| Formula | Space group | Functional | Photoluminescence (PL) emission energy of divalent manganese from r2SCAN with a Hubbard U correction [eV] |
|---|---|---|---|
| Cd2RbCl5 | Cmcm, #63 | r²SCAN+U, scaled to measurement | 2.03 |
| MgZrB2O6 | R-3, #148 | r²SCAN+U, scaled to measurement | 1.92 |